Calculated properties

- Cl substituted at Al sites of the NiAl(110)/graphene bilayer coincidence interface, one solute atom per 1.04 nm², matched at 9:20 surface cells, rotated by 30°, graphene strained by 0.8% and -1.2%: r2SCAN+rVV10 (remark: not checked against measurements; an idealized interface, with no sites tried inside the graphene) ΔEFS of a substitutional solute, bulk NiAl site to NiAl fracture surface (negative if bound) -3.82 eV